Computed values

- Sn$_{5}$Ge$_{5}$Si$_{2}$ (Pm), Bi on the Ge site (next to 1 Ge and 3 Sn), 1 of 10 replaced: r2SCAN DOS within ~0.4 eV of E$_{F}$ 0.163 states/eV per atom
- LaRhAsO(100) surface (P4/nmm), 6.1 Å thin film: HSE06 work function Φ 3.67 eV